{"formula": "Al₄IrPd", "sg": "#123", "xc": "PET-OMat-S (machine-learned potential)", "lowest zone-center optical phonon frequency (negative if imaginary) [1/cm]": 73.72}